Crystal; Space group; Case; Functional; Computed band gap [eV]
Mg3O6Sn2Zn; #99; at p = 6 GPa; r2SCAN+D3(BJ); 1.81
CoRu2Sn; #216; -; r2SCAN; 0.00